Simulation summary

With PBEsol ΔSCF on r²SCAN+rVV10 geometries, we obtain for a surface W atom (bonded to 10 W, and to Br of the adsorbate; level with the adsorbate-free surface's top heavy atom; one of 2 alike) beside intact adsorbed HBr on W(110) (clean surface) (surface coverage 0.88 nm⁻²) (remark: its lab check passed, but had no case like this; at best metastable, as a reacted form is lower) a core-level W 4f7/2 binding energy (from the Fermi level, calibrated to one measured line) of 31.25 eV and a core-level W 4f7/2 binding-energy shift (relative to the substrate's own line) of -0.15 eV.